{"formula": "Ga2Al2SnO8", "sg": "C2/m", "case": "neutral O vacancy (site 3 of 4), 39-atom cell", "xc": "hybrid DFT (HSE06)", "computed largest gap near EF [eV]": 2.960, "computed E_gap (HOMO-LUMO) [eV]": 2.960}
{"formula": "Si2CGe", "sg": "P3m1, no. 156", "case": "neutral C_{Ge} (site 1 of 2), 32-atom cell, chemical potentials of the pure elements", "xc": "DFT (PBEsol)", "remark": "doubtful", "formation energy [eV]": -1.1}
{"formula": "alpha-ThSi2-type SrSi2(110)", "case": "d_slab = 7.9 Å", "xc": "DFT (r2SCAN)", "E_vac − EF [eV]": 3.4}
{"formula": "AgGaO2", "sg": "I-42d", "case": "(110) surface, 7.2 Å film", "xc": "MACE-MPA-0 (machine-learned potential)", "surface energy σ [J/m²]": 0.8}
{"formula": "L12 MnNi3", "sg": "Pm-3m", "case": "Fe substituting for Mn, 1 in 8", "xc": "DFT (PBEsol)", "mean density of states in a window of roughly ±0.4 eV centred on EF [states/eV per atom]": 0.994, "degree of spin polarisation around EF [%]": -3.01, "total magnetization of the cell [Bohr magnetons]": 39.65, "maximum atom-resolved spin moment [Bohr magnetons]": 3.266}
{"formula": "Mo", "sg": "Im-3m", "case": "(001) surface, 7.9 Å film", "xc": "PW91", "mean density of states in a window of roughly ±0.2 eV centred on EF [states/eV per atom]": 1.395}
{"formula": "CrSeTe", "sg": "P3m1, no. 156", "xc": "DFT (LDA)", "mean density of states in a window of roughly ±0.4 eV centred on EF [states/eV per atom]": 0.529, "degree of spin polarisation around EF [%]": 56.17, "maximum atom-resolved spin moment [Bohr magnetons]": 2.938}
{"formula": "Al2InAs3", "sg": "P3m1, no. 156", "case": "Zn_{Al} (site 2 of 2), substituted fraction x = 1/8", "xc": "PET-OMat-S (machine-learned potential)", "substitution energy E_sub [eV]": 0.8}
{"formula": "TlGa3Ge4Te4", "sg": "Cm", "xc": "PBE+D3(BJ)", "mean interlayer distance [Å]": 11.68}
{"formula": "fcc Cu(001)", "case": "d_slab = 19.6 Å", "xc": "DFT (r2SCAN)", "E_vac − EF [eV]": 4.5, "observed": "work function 4.6 eV (single crystal, (001) face)"}
{"formula": "Ni7Pt5Mn4", "sg": "Cmm2, no. 35", "xc": "DFT (PBEsol)", "mean density of states in a window of roughly ±0.4 eV centred on EF [states/eV per atom]": 0.948, "degree of spin polarisation around EF [%]": 17.42, "maximum atom-resolved spin moment [Bohr magnetons]": 3.252}
{"formula": "NbMoS4", "sg": "Cm", "case": "sheet, 2 layers", "xc": "r2SCAN+rVV10", "mean density of states in a window of roughly ±0.2 eV centred on EF [states/eV per atom]": 0.477}
{"formula": "SnSi5C6", "sg": "Cm, no. 8", "case": "neutral v_{Si} (site 1 of 5), 36-atom cell, chemical potentials of the pure elements", "xc": "DFT (PBE)", "remark": "doubtful: it includes the strain energy of another functional's geometry", "formation energy [eV]": 6.6}
{"formula": "Ti2ZrHfO8", "sg": "P1, no. 1", "xc": "DFT (PBEsol)", "energy of mixing ΔE_mix (reference states: ZrTiO4 and HfTiO4, both in space group Pc) [meV atom⁻¹]": 0.088}
{"formula": "ZnMg2O3", "sg": "P-1, no. 2", "case": "neutral v_{O} (site 2 of 4), cell size N_atoms = 24", "xc": "HSE06@PBE", "computed largest gap near EF [eV]": 2.757, "computed E_gap (HOMO-LUMO) [eV]": 2.757}
{"formula": "BaThTe4", "sg": "C2/m", "case": "I substituting for Te (next to 1 Te), 1 in 24", "xc": "DFT (r2SCAN)", "a [Å]": 16.49, "cell length b [Å]": 6.430, "cell length c [Å]": 10.57, "average nearest-neighbor distance at the doped site [Å]": 3.315, "volumetric strain based on volume per atom [%]": 0.364}
{"formula": "IrRh2Al3", "sg": "C2/m", "case": "Sn substituting for Al (next to 2 Ir and 6 Rh), 1 in 12", "xc": "DFT (LDA)", "a [Å]": 4.223, "cell length b [Å]": 12.70, "cell length c [Å]": 2.978, "⟨d⟩ from the doped site to its 8 NNs [Å]": 2.629, "volumetric strain based on volume per atom [%]": 2.437}
{"formula": "D022 Al3Ti(100)", "case": "d_slab = 7.6 Å", "xc": "DFT (PBEsol)", "surface energy σ [J/m²]": 2.0}
{"formula": "Co2SiO4", "sg": "Fd-3m", "case": "neutral Co vacancy, 28-atom cell, from the pure elements", "xc": "DFT (PBE)", "remark": "doubtful", "formation energy [eV]": 0.9}
{"formula": "Ge5SSeTe3(010)", "sg": "Cm, no. 8", "case": "d_slab = 6.2 Å", "xc": "PBE0@PBE", "computed smallest valence-to-conduction band gap at the same k-point [eV]": 1.767}
{"formula": "LiBS2", "sg": "I-42d, no. 122", "xc": "DFT (PBE)", "G_VRH [GPa]": 38.74, "polycrystalline Young's modulus (Hill) [GPa]": 98.40, "elastic modulus C11 [GPa]": 133.9, "elastic modulus C12 [GPa]": 32.50, "elastic modulus C13 [GPa]": 57.50, "elastic modulus C33 [GPa]": 84.23}
{"formula": "Bi2O2Se(101)", "sg": "I4/mmm, no. 139", "case": "d_slab = 3.7 Å", "xc": "DFT (LDA)", "ionization energy [eV]": 5.4, "observed": "Bi2O2Se (I4/mmm): ionisation energy 5.1 eV (n-type, valence band level)"}
{"formula": "CaPbHf2O6", "sg": "Pmm2", "xc": "DFT (PBEsol)", "highest zone-center phonon frequency of the computed cell [cm⁻¹]": 786.9}
{"formula": "Ti2ZrSr2BaO9", "sg": "P-3m1, no. 164", "xc": "rigid-ion Morse (force field)", "elastic modulus C44 [GPa]": 85.37, "highest zone-center phonon frequency of the computed cell [cm⁻¹]": 880.1, "VRH Poisson's ratio": 0.272, "isotropic aggregate VP [km/s]": 7.275, "S-wave velocity of the polycrystalline material [km/s]": 4.073, "Debye temperature from elastic constants [K]": 573.8}